According to r²SCAN shifted to the HSE06 gap, Li3BrCl2 (Fdd2, No. 43) has a refractive index extrapolated to infinite wavelength of 1.61, a high-frequency dielectric constant of 2.60, a n at 589 nm of 1.63, a long-wavelength refractive-index anisotropy of 0.000, a birefringence Δn at 589 nm of 0.000 and an Abbe number of 47.

According to r²SCAN shifted to the HSE06 gap, Na5Er4Si4O16F (I-4, No. 82) has a refractive index extrapolated to infinite wavelength of 1.69, a high-frequency dielectric constant of 2.86, a n at 589 nm of 1.71, a long-wavelength refractive-index anisotropy of 0.006, a birefringence Δn at 589 nm of 0.006 and an Abbe number of 65.